I substituting for Br (site 3 of 4) in Sc7CBr12 [R3] (1 in 24) was studied in MS1 (remark: doubtful: it includes the strain energy of another functional's geometry), where its substitution energy E_sub equals 0.74 eV. InSc2Cd [C2/m] was studied in DFT-PBEsol, where its bulk modulus B_0 equals 76 GPa. Zr-site Cd in rock-salt zirconium carbide (25% Cd-doped) was studied in DFT (r2SCAN), where its average DOS within approximately ±0.4 eV of the Fermi level equals 0.318 states/eV per atom. A 2D sheet of Sn3V2S10 [C2/m] (1-layer slab) was studied in HSE03 (remark: doubtful: the cells may be in different spin or electronic states, so their differences needn't come from the stated change), where its electron affinity equals 6.39 eV. Within DFT (r2SCAN), the (010) surface of Ta2Ni2GeSi [Pmc21] (14.1 Å film) is found to have a surface formation energy of 2.56 J/m^2. BiMg5 (10-10) [P-62m] (t_film = 9.6 Å) was studied in hybrid DFT (HSE06), where its calculated energy gap equals 0.00 eV. Within DFT-PBEsol, neutral antisite Pt on the Mg sublattice in SnPt5Mg [P4/mmm] (28-atom cell, chemical potentials of the pure elements) is found to have a formation enthalpy of 2.35 eV. Within rev-vdW-DF2, Al2Te2BrI [P1] is found to have a harmonic average of the effective mass of holes over crystal directions of 0.623 m_e. Hf2Ta5NbC6 [Cm] (close pair) was studied in r²SCAN+SOC (remark: doubtful: it includes the strain energy of another functional's geometry), where its pair binding energy (negative = bound) equals 0.082 eV. Within WC, the (100) facet of MgTe (magnesium telluride) [P4_2/mnm] (t_film = 7.8 Å) (remark: doubtful: it includes the strain energy of another functional's geometry) is found to have a surface formation energy of 0.07 J/m^2. Within hybrid DFT (HSE06), Sb-site As in MgBa2SbO6 [Fm-3m] (substitution level 1/4) is found to have an average DOS within approximately ±0.4 eV of the Fermi level of 0.521 states/eV per atom. In-site Pb in InAu2Ni2 [C2/c] (substitution level 1/6) was studied in hybrid DFT (HSE06), where its average DOS within approximately ±0.4 eV of the Fermi level equals 0.389 states/eV per atom.